When PdNi3 (space group Pmmm) is calculated with PBEsol, the volume is 11.5 Å³/atom.